{"formula": "Y₃TlZnAs₂P₂", "sg": "Cmm2, no. 35", "xc": "DFT (PBE)", "energy of mixing ΔE_mix (reference states: Y₃TlZnP₄ and Y₃TlZnAs₄, both in space group P4̄3m) [meV per atom]": -0.496}